First-principles data

We ran r2SCAN meta-GGA on ScHgPb [F4̄3m] and found that its average volume per atom is 27 Å³ per atom.

When the (10-17) surface of Hf3In2P2 [R-3m] is calculated with r2SCAN meta-GGA, the vacuum work function is 3.8 eV.

When DyTa₇O₁₉ [P6̄c2] is calculated with Boltzmann equation in r2SCAN, the r2SCAN BTE coherent share of κ_lat at room temperature is 31.97 %, the mean relative spectral width of the phonon modes at room temperature from Boltzmann transport theory at the r²SCAN level is 4.43 % and the average lattice thermal conductivity at room temperature (r2SCAN) is 2.3 W/m·K.

When C₂ON₂ [Pbcn] is calculated with HSE06 hybrid DFT, the calculated energy band gap is 6.7 eV.

We ran DFT (PBEsol) on Li₂Ti₅N₆ [R3̄m] and found that its modulus of rigidity is 154 GPa and its Young modulus is 363 GPa.

When PtSbAs [P213] is calculated with r2SCAN meta-GGA, the bulk elastic modulus is 133 GPa.

When NaCuF₄ [I4/mcm] is calculated with r2SCAN meta-GGA, the theoretical density is 3.77 g/cc and the crystal binding energy relative to isolated atoms is 3.51 eV per atom.

When Ag₂Be₉S₁₀ [P4̄m2] (temperature: 300) is calculated with Boltzmann equation in PET-MAD, on a structure that the potential relaxed and DFT didn't, the MLIP-BTE fraction of phonon thermal conductivity arising from intermode tunneling at room temperature is 7.19 %, the fractional four-phonon scattering rate Γ_4/Γ_tot of heat-carrying phonons at room temperature from the Boltzmann transport equation (BTE) using an ML interatomic potential is 9.4 %, the κ-weighted median phonon MFP (MLIP, BTE, 300 K) is 11.7 nm, the 300 K lattice thermal conductivity (LTC) along a from the Peierls–Boltzmann equation using a machine-learned potential is 10.31 W/m·K, the lattice contribution to the thermal conductivity along b at room temperature (Boltzmann transport, ML interatomic potential) is 10.31 W/m·K and the lattice thermal conductivity along the c axis at room temperature (BTE, MLIP) is 1.66 W/m·K.

We ran r2SCAN+rVV10 on AgTcO₄(112) [I4₁/amd] and found that its surface energy per unit area is 0.4 J/m^2.

We ran r2SCAN meta-GGA on GdNbO₃(011) [Pca2₁] (remark: may be polar) and found that its surface energy per unit area is 1.6 J/m^2.

We ran r2SCAN+U on CrTaO₄ [Cmmm] (remark: without LO-TO splitting) and found that its ω_max(Γ) is 831 1/cm.

When CaF2-type PtGa₂ is calculated with r2SCAN, with independent particles, the extinction coefficient k of the film at 365 nm is 2.10 and the refractive index n of the film at 365 nm is 2.58.

We ran r2SCAN+rVV10 on Pr₂O₂S [I4/mmm] and found that its lattice thermal conductivity along the most conductive direction at room temperature (BTE, r2SCAN) is 8.74 W/m·K.

We ran r2SCAN+rVV10 on CsPbSb [P3m1] and found that its modulus of rigidity is 11 GPa and its Young modulus is 28 GPa.

When CoIr₂Se₄ [Fd3̄m] is calculated with r2SCAN meta-GGA, the bulk elastic modulus is 95 GPa.

When LiVFeGe [F4̄3m] is calculated with HSE06 hybrid DFT, the calculated energy band gap is 0.0 eV.

When VW₄ [R3̄m] is calculated with r2SCAN meta-GGA, the magnetization M is 0.0 μ_B/atom.

When K₂SiC [Fd3̄m] is calculated with HSE06 hybrid DFT, the formation energy per atom is 0.2 eV per atom.

We ran r2SCAN meta-GGA on MnSn₂Sb₃Te₂ [R3̄m] and found that its site magnetic moment (max.) is 4.41 Bohr magnetons, its magnetic polarization J is 0.22 T, its absolute value of the spin polarization at E_F is 18 % and its energy advantage of parallel spin alignment over the best alternative arrangement is 31 meV per magnetic atom.

We ran r2SCAN meta-GGA on ScV(BO₃)₂ [R3̄] (remark: the magnetic order is undecided) and found that its site magnetic moment (max.) is 1.58 Bohr magnetons, its magnetic polarization J is 0.25 T and its energy advantage of parallel spin alignment over the best alternative arrangement is 0.0 meV per magnetic atom.

We ran HSE06 hybrid DFT on InAlTe₂ [I4/mcm] and found that its calculated energy band gap is 0.2 eV.

We ran Boltzmann equation in the hybrid HSE06 on Mg₄CuAg₃Sb₄ [I4̄m2] (temperature: 300) (remark: k-mesh untested) and found that its mean phonon thermal conductivity at room temperature from Boltzmann transport with the HSE06 hybrid functional is 0.66 W/m·K, its min. principal κ_L (300 K, BTE, HSE06) is 0.63 W/m·K and its ratio of maximum to minimum directional lattice thermal conductivity at room temperature from the Boltzmann transport equation with HSE06 is 1.14.

We ran Boltzmann equation in the hybrid HSE06 on CrVO4-type InPO4 [Cmcm] and found that its coherence fraction κ_C/κ_L at room temperature (HSE06, BTE) is 2.35 %, its ratio of maximum to minimum directional lattice thermal conductivity at room temperature from the Boltzmann transport equation with HSE06 is 1.57, its min. principal κ_L (300 K, BTE, HSE06) is 7.42 W/m·K, its mean relative phonon linewidth at room temperature (HSE06) is 1.8 % and its mean phonon thermal conductivity at room temperature from Boltzmann transport with the HSE06 hybrid functional is 9.01 W/m·K.

We ran r2SCAN meta-GGA on Ca₂AuN [Cmcm] and found that its formation energy per atom is -0.9 eV per atom.

We ran r2SCAN meta-GGA on Ge₂SbAs₃ [Pbam] and found that its calculated energy band gap is 1.1 eV.

When CuPN2 [I-42d] is calculated with DD-r2SCANH with spin-orbit coupling, the calculated energy band gap is 3.5 eV.

We ran r2SCAN+rVV10 on CdGa₂SiAs₄(102) [I4̄2m] and found that its surface energy per unit area is 0.8 J/m^2.

We ran DFT (PBEsol) on LiCuAs(210) [F4̄3m] and found that its vacuum work function is 3.8 eV.

We ran r2SCAN meta-GGA on Te₂Se(011) [P2₁2₁2] and found that its surface energy per unit area is 0.1 J/m^2.

When Sc₃AlH(211) [Pm3̄m] is calculated with r2SCAN meta-GGA, the surface energy per unit area is 1.4 J/m^2.

We ran r2SCAN meta-GGA on YGaAl₂ [P4/mmm] and found that its theoretical density is 4.64 g/cc, its formation energy with respect to competing phases is 61 meV atom⁻¹, its crystal binding energy relative to isolated atoms is 4.00 eV per atom and its N(E_F) is 0.35 per eV per atom.

We ran r2SCAN meta-GGA on Nb₄CAs₃(202̄1) [P6₃/mmc] and found that its surface energy per unit area is 2.1 J/m^2.